{"compound": "N2 as a molecular interstitial in a low-density model of amorphous InGaZnO4 at 5.53 g/cm³", "system": "at a site beside a void where it rests at charge 0 as an N2 molecule, with N bonded to no metal, and N bonded to no metal, Fermi level at the conduction band minimum, against N2 gas", "method": "HISS", "remark": "a learned potential made the glass; not checked against measurements; without dispersion; one site in one model", "formation energy (charge 0) [eV]": 0.64}
{"compound": "SiClCH3 adsorbate on the Si termination of hexagonal MoSi2(10-11)", "method": "RPBE//rev-vdW-DF2", "remark": "the same calculation in rev-vdW-DF2 missed its lab check", "formation energy (against CH4(g), SiH4(g), HCl(g) and H2(g)) [eV]": -0.70}
{"compound": "zinc blende AlAs", "system": "Gd_{Al}", "method": "r²SCAN", "remark": "this charge state isn't settled", "distance from the Gd atom to its nearest neighbour, As (charge +1) [Å]": 2.73, "displacement of the Gd atom from the lattice site (charge +1) [Å]": 0.59}
{"compound": "diamond cubic Si", "space_group": "Fd-3m", "system": "Bi_{Si}-N_{i} pair, charge +1, Cs symmetry, local vibrational mode: the highest of 3", "method": "HSE06 at r2SCAN's lattice", "harmonic wavenumber (64-site cell, one k-point) [cm-1]": 971}
{"compound": "rhombohedral LaAlO3", "space_group": "R-3c", "system": "Va_{Al}-H_{i} pair, in its lowest form at each charge", "method": "HSE", "remark": "rough, as the host's stress is far from linear; it may have changed its form; not checked against measurements", "change in formation energy at -2% biaxial strain in the (001) plane (charge -2, Fermi level at the valence band top) [meV]": 119}
{"compound": "dissociation of gaseous In(CF3)3 into In(CF3)2 and CF3", "method": "B2GP-PLYP-D3(BJ)//ωB97X-D3(BJ)", "remark": "not checked against measurements", "bond dissociation energy at 0 K [eV]": 2.38}
{"compound": "clean (110)-oriented NiAl surface", "system": "C atom (in C2H3O; bonded to O and C, and to Ni of the surface) of reacted acetic acid (split into C2H3O (on Al and Ni) and OH (on Al and Ni)), coverage 1.08 per nm²", "method": "PBEsol ΔSCF on r2SCAN+rVV10 geometries", "remark": "not checked against measurements; other products may be lower", "core-level C 1s binding-energy shift (relative to C bonded to 2 O and C in gaseous AcOH, after adding the adsorbate-free surface's work function) [eV]": -4.99}
{"compound": "cubic In2O3", "system": "F_{O}-Mg_{In} pair, in its lowest form at each charge", "method": "DD-r2SCAN", "remark": "not checked against measurements", "lowest principal value of the elastic dipole (positive if it expands the crystal) (charge 0) [eV]": -4.8, "middle principal value of the elastic dipole (positive if it expands the crystal) (charge 0) [eV]": -3.8, "highest principal value of the elastic dipole (positive if it expands the crystal) (charge 0) [eV]": -3.0}
{"compound": "intermediate of the gas-phase ligand exchange MoH2Cp2 + AlH3 → MoH3Cp + AlH2Cp", "system": "singlet, with both the old and the new bonds", "method": "ωB97M-V//ωB97X-D3(BJ)", "remark": "not checked against measurements", "enthalpy at 298 K relative to the separated reactants [kJ/mol]": 11.8}
{"compound": "the gas-phase ion-pair formation e⁻ + Ti(OiPr) → Ti⁺ + OiPr⁻ + e⁻", "method": "CCSD(T)//ωB97X-D3(BJ)", "remark": "not checked against measurements; a ground state's spin is unsure", "thermochemical threshold energy at 0 K [eV]": 9.26}
{"compound": "gaseous CoCl3⁻", "system": "quartet, anion of: cobalt trichloride", "method": "ωB97X-D3(BJ)", "Hirshfeld charge on the Co atom [e]": 0.25, "Hirshfeld charge on each Cl atom [e]": -0.42, "Hirshfeld spin population on the Co atom": 2.69, "Hirshfeld spin population on each Cl atom": 0.10}
{"compound": "one Au atom on suspended single-layer 1H-TaS2 with two vertically aligned S vacancies, one per face", "system": "where it lands", "method": "rev-vdW-DF2", "remark": "the same calculation in r2SCAN+rVV10 missed its lab check", "distance from the sheet's mid-plane [Å]": 1.51}
{"compound": "amorphous Si2N2O with 1.7 NH2, 3.4 OH and 3.4 NH per nm²", "system": "reaction N-H* + RuO4 → N-RuO3(OH)*, 1.18 nm² cell", "method": "HSE06-D3(BJ)//r2SCAN+rVV10", "remark": "not checked against measurements; its edge-sharing tetrahedra may be unusually reactive; one patch of a glass that a learned potential made; the slab has a lower form", "reaction energy (from the separated reactants to the adsorbed products) [eV]": 0.36}
{"compound": "Rh3Te8", "space_group": "R-3", "system": "r2SCAN structure", "method": "LAK + Boltzmann transport with a constant mean free path", "remark": "the same calculation in r2SCAN missed its lab check; without dispersion, so weakly bound layers or chains may lie too far apart; so anisotropic that a polycrystal's value can lie far from the mean", "apparent carrier density from the size of the mean Hall coefficient at 295 K [×10²² cm⁻³]": 0.365, "Hall mobility at 295 K per nm of mean free path [cm²/(V s)]": 4.36}
{"compound": "crystalline germanium (Fd-3m) with 6.8×10²⁰ cm⁻³ of nitrogen impurities occupying 1.56% of the lattice sites", "system": "periodic array of neutral dopants, at the undoped r2SCAN lattice, no spin-orbit coupling, conduction band edge taken at L", "method": "LAK on r2SCAN geometries", "remark": "not checked against measurements", "shift of the valence band edge on doping (aligned at the host's cores) [eV]": -0.066, "spectral weight kept by the valence band edge [%]": 93, "share of the valence band edge on N [%]": 1.7}
{"compound": "gaseous OsOF", "system": "name: fluorooxoosmium", "method": "ωB97M-V//ωB97X-D3(BJ)", "remark": "not checked against measurements; a ground state's spin is unsure; spin-contaminated", "adiabatic ionization energy [eV]": 9.62}